Computed values

We ran GW (G₀W₀@r²SCAN) on tetragonal lithium indium oxide and found that its computed minimum direct band gap is 4.178 eV.
When KLiSnS2 in No. 12 (at 4 GPa) is calculated with DD-RSH-CAM, the computed minimum direct band gap is 3.162 eV.
When Mg2Zn2S3Se in Pm (-1.6% uniaxial strain along [010]) is calculated with GGA-PBEsol, the computed minimum direct band gap is 2.147 eV.
When NaRbKSb in No. 216 is calculated with GGA-PBEsol (remark: doubtful: the gap is so narrow that the bands may be crossed or inverted), the computed minimum direct band gap is 0.329 eV.
We ran r²SCAN-L on Sn3SeS5 in No. 146 (under uniaxial strain of -1.5% in the [11-20] direction) and found that its computed minimum direct band gap is 1.530 eV.
When wurtzite silicon carbide (under uniaxial strain of -0.5% in the [11-20] direction) is calculated with SOGGA11-X, the computed minimum direct band gap is 7.066 eV. Experimentally, unstrained SiC (cubic, F-43m) has a smallest direct gap of 6.0 eV (300 K).
When MoSTe in No. 160 (+2% biaxial strain parallel to (0001)) is calculated with GW (G₀W₀@r²SCAN), the computed minimum direct band gap is 1.619 eV.
We ran HSE on BiGaO3 in Cm and found that its computed minimum direct band gap is 4.112 eV.